Calculated properties

CHGNet 0.3.0 (machine-learned potential) gives ScGaO3 (space group R3c, No. 161) (at 7.5 GPa) a volume of 10.5 Å³/atom.